reaction Ni(tmeda)Cl2(g) + 6 SiH3Cl(g) → NiSi2(s) + tmeda(g) + 4 SiH2Cl2(g) + 5 H2(g), tmeda: tetramethylethylenediamine by ωB97M-V with measured sublimation enthalpies and rev-vdW-DF2's formation energy of the solid (remark: this method missed its lab check) -> heat of reaction at 298 K (ΔH) -2.03 eV